Calculated properties

We ran PBEsol on TaNb2Ru9 [P-3m1] and found that its unit cell dimension a is 5.446 Å, its lattice constant c is 6.674 Å, its crystal density is 12.37 g/cm^3, its average nearest-neighbour interatomic distance is 2.722 Å and its shortest interatomic distance is 2.722 Å.

We ran r²SCAN on TaW2Si6 [C2/m, monoclinic] and found that its unit cell dimension a is 8.544 Å, its b-axis lattice constant is 3.223 Å, its lattice constant c is 9.710 Å, its crystal density is 9.619 g/cm^3, its average nearest-neighbour interatomic distance is 2.623 Å and its conventional-cell β is 112.2 degrees.